First-principles data

| Crystal | System | Functional | Remark | Calculated density [g/cm^3] | ω_eff of the polar phonons [cm^-1] |
|---|---|---|---|---|---|
| P42/nmc HfO2 containing 6.25 cation% Al, 3.12 cation% Si and compensating vacancies on 1.56% of O sites | zero external stress, random alloy modelled by one Hf29Al2SiO63 SQS | r²SCAN+rVV10 | the tetragonal cell is distorted, and is tetragonal only on average | 9.918 | 253 |